DFT results

compound  functional  Si-P bond length to the leaving ligand in the reactant [Å]  cumulative Wiberg-Mayer bond order of the leaving ligand to the remaining fragment  relaxed bond force constant k$_{relaxed}$ for the bond that dissociates [N/m]  q$_{Bader}$(leaving ligand) in the reactant [e]  vertical electronic dissociation energy (unrelaxed fragments) [kJ/mol]
gas-phase reaction SiF4(PMe3) → SiF4 + PMe3  PBE0-D3(BJ)  2.457  0.51  54  0.17  152
gas-phase reaction SiCl2(PMe3) → SiCl2 + PMe3  PBE0-D3(BJ)  2.363  0.77  106  0.14  161
gas-phase reaction SiH2(PMe3) → SiH2 + PMe3  PBE0-D3(BJ)  2.269  0.91  151  0.02  207